Calculated properties

According to r²SCAN, monoclinic MoMn₃B₄ [Pm, #6] has a net magnetization of 0.91 μ_B/atom.

According to r²SCAN, cubic KZnP [P2₁3, #198] has a net magnetization of 0.00 μ_B/atom.